Calculated properties

When Cu substituting for Mo at the (211) twin boundary in C11b MoSi2 (substituting on the most compressed Mo site, one solute atom per 0.85 nm²) is calculated with r2SCAN (remark: not checked against measurements), the E_seg vs. substitutional solute in bulk MoSi2 (E_seg < 0: segregation favored) is -0.67 eV.